Calculated properties

Formula; Symmetry; Functional; Result
N2Zn3; Ia-3; DFT (r2SCAN); "Wulff shape elongation 1; flatness of the equilibrium crystal habit 1; Wulff area fraction of the main facet family 93 %; mean specific surface energy of the Wulff polyhedron 0.88 J m⁻²; 5 nm particle formation energy 0.057 eV per atom; Wadell sphericity of the Wulff polyhedron 0.88"
Hg3Na2Y2; P4/mmm; r²SCAN+rVV10; "Wulff shape elongation 1; flatness of the equilibrium crystal habit 3.03; Wulff area fraction of the main facet family 59 %; mean specific surface energy of the Wulff polyhedron 0.50 J m⁻²; 5 nm particle formation energy -0.273 eV per atom; Wadell sphericity of the Wulff polyhedron 0.74"
PaSeSi; Immm; DFT (r2SCAN); "Wulff shape elongation 1.01; flatness of the equilibrium crystal habit 1.81; Wulff area fraction of the main facet family 54 %; mean specific surface energy of the Wulff polyhedron 0.50 J m⁻²; 5 nm particle formation energy -0.693 eV per atom; Wadell sphericity of the Wulff polyhedron 0.85"
Hf5InLa3S10Se3; Fmm2; DFT (r2SCAN); "Wulff shape elongation 1.14; flatness of the equilibrium crystal habit 8.47; Wulff area fraction of the main facet family 83 %"
Ba2O3Zn; C2/c; DFT (r2SCAN); "Wulff shape elongation 1.21; flatness of the equilibrium crystal habit 1.01; Wulff area fraction of the main facet family 21 %; mean specific surface energy of the Wulff polyhedron 0.71 J m⁻²; 5 nm particle formation energy -2.356 eV per atom; Wadell sphericity of the Wulff polyhedron 0.92"
IrO6W; P21/c; DFT (r2SCAN); "Wulff shape elongation 1; flatness of the equilibrium crystal habit 1.33; Wulff area fraction of the main facet family 44 %; mean specific surface energy of the Wulff polyhedron 0.71 J m⁻²; 5 nm particle formation energy -1.325 eV per atom; Wadell sphericity of the Wulff polyhedron 0.87"
BaCa3Ge10H6La6Mg6Sc4; P4mm; DFT (r2SCAN); "Wulff shape elongation 1; flatness of the equilibrium crystal habit 3.06; Wulff area fraction of the main facet family 62 %; mean specific surface energy of the Wulff polyhedron 0.62 J m⁻²; 5 nm particle formation energy -0.622 eV per atom; Wadell sphericity of the Wulff polyhedron 0.73"
RuSc6Te2; P-62m; r²SCAN+rVV10; "Wulff shape elongation 1.51; flatness of the equilibrium crystal habit 1; Wulff area fraction of the main facet family 61 %; mean specific surface energy of the Wulff polyhedron 1.08 J m⁻²; 5 nm particle formation energy -0.612 eV per atom; Wadell sphericity of the Wulff polyhedron 0.92"
C2Ta3; P-3m1; DFT (r2SCAN); "Wulff shape elongation 1; flatness of the equilibrium crystal habit 1.05; mean specific surface energy of the Wulff polyhedron 2.36 J m⁻²; 5 nm particle formation energy -0.420 eV per atom; Wadell sphericity of the Wulff polyhedron 0.85"
Cu2GeHgS2Te2; Fmm2; r²SCAN+rVV10; "Wulff shape elongation 1.04; flatness of the equilibrium crystal habit 1.02; Wulff area fraction of the main facet family 33 %; mean specific surface energy of the Wulff polyhedron 0.45 J m⁻²; 5 nm particle formation energy -0.123 eV per atom; Wadell sphericity of the Wulff polyhedron 0.96"
Co7Pt; Fm-3m; DFT (r2SCAN); "Wulff shape elongation 1; flatness of the equilibrium crystal habit 1; mean specific surface energy of the Wulff polyhedron 2.24 J m⁻²; 5 nm particle formation energy 0.194 eV per atom; Wadell sphericity of the Wulff polyhedron 0.95"
Mn3C2; R-3c; DFT (r2SCAN); "Wulff shape elongation 1.06; flatness of the equilibrium crystal habit 1; Wulff area fraction of the main facet family 41 %; mean specific surface energy of the Wulff polyhedron 1.88 J m⁻²; 5 nm particle formation energy 0.135 eV per atom; Wadell sphericity of the Wulff polyhedron 0.94"
N24NaSi12TiW5; Pm; r²SCAN+rVV10; "Wulff shape elongation 1.03; flatness of the equilibrium crystal habit 10.09; Wulff area fraction of the main facet family 84 %; mean specific surface energy of the Wulff polyhedron 0.68 J m⁻²; Wadell sphericity of the Wulff polyhedron 0.44"
Y3AlN; Pm-3m; DFT (r2SCAN); "Wulff shape elongation 1; flatness of the equilibrium crystal habit 1; Wulff area fraction of the main facet family 58 %; mean specific surface energy of the Wulff polyhedron 1.32 J m⁻²; 5 nm particle formation energy -0.829 eV per atom; Wadell sphericity of the Wulff polyhedron 0.93"
BrC7Ga4Sc2Zr10; P63/mmc; DFT (r2SCAN); "Wulff shape elongation 1; flatness of the equilibrium crystal habit 3.65; Wulff area fraction of the main facet family 67 %; mean specific surface energy of the Wulff polyhedron 0.88 J m⁻²; 5 nm particle formation energy -0.772 eV per atom; Wadell sphericity of the Wulff polyhedron 0.67"
BiRhS; P213; r²SCAN+rVV10; "Wulff shape elongation 1; flatness of the equilibrium crystal habit 1; Wulff area fraction of the main facet family 37 %; mean specific surface energy of the Wulff polyhedron 1.20 J m⁻²; 5 nm particle formation energy -0.333 eV per atom"
Mg3Mo6O16Rb2; P-3m1; DFT (r2SCAN); "Wulff shape elongation 1; flatness of the equilibrium crystal habit 4.14; Wulff area fraction of the main facet family 67 %; mean specific surface energy of the Wulff polyhedron 0.57 J m⁻²; 5 nm particle formation energy -2.192 eV per atom; Wadell sphericity of the Wulff polyhedron 0.67"
In2Sc3Te6; C2/m; r²SCAN+rVV10; "Wulff shape elongation 1.04; flatness of the equilibrium crystal habit 1.84; Wulff area fraction of the main facet family 39 %; mean specific surface energy of the Wulff polyhedron 0.38 J m⁻²; 5 nm particle formation energy -0.958 eV per atom; Wadell sphericity of the Wulff polyhedron 0.85"
Hf3CuO; Cmcm; DFT (r2SCAN); "Wulff shape elongation 1; flatness of the equilibrium crystal habit 1.17; Wulff area fraction of the main facet family 23 %; mean specific surface energy of the Wulff polyhedron 1.85 J m⁻²; 5 nm particle formation energy -0.975 eV per atom; Wadell sphericity of the Wulff polyhedron 0.94"
orthorhombic PdSe2; Pbca; r²SCAN+rVV10; "Wulff shape elongation 1.32; flatness of the equilibrium crystal habit 2.28; Wulff area fraction of the main facet family 57 %; mean specific surface energy of the Wulff polyhedron 0.42 J m⁻²; 5 nm particle formation energy -0.222 eV per atom; Wadell sphericity of the Wulff polyhedron 0.75"
KMgNaSe4Sn; C2/c; r²SCAN+rVV10; "Wulff shape elongation 1.13; flatness of the equilibrium crystal habit 1.4; Wulff area fraction of the main facet family 28 %; mean specific surface energy of the Wulff polyhedron 0.36 J m⁻²; 5 nm particle formation energy -0.997 eV per atom; Wadell sphericity of the Wulff polyhedron 0.90"
TaW; Cmmm; r²SCAN+rVV10; "Wulff shape elongation 1.02; flatness of the equilibrium crystal habit 1.02; mean specific surface energy of the Wulff polyhedron 3.47 J m⁻²; 5 nm particle formation energy 0.395 eV per atom; Wadell sphericity of the Wulff polyhedron 0.95"
Ba2O6ReTl; C2/m; DFT (r2SCAN); "Wulff shape elongation 1.07; flatness of the equilibrium crystal habit 1.2; Wulff area fraction of the main facet family 26 %; mean specific surface energy of the Wulff polyhedron 0.55 J m⁻²; 5 nm particle formation energy -2.211 eV per atom; Wadell sphericity of the Wulff polyhedron 0.92"
OSc2Zr; Cmmm; DFT (r2SCAN); "Wulff shape elongation 1.03; flatness of the equilibrium crystal habit 1.07; Wulff area fraction of the main facet family 29 %; mean specific surface energy of the Wulff polyhedron 1.46 J m⁻²; 5 nm particle formation energy -1.371 eV per atom; Wadell sphericity of the Wulff polyhedron 0.95"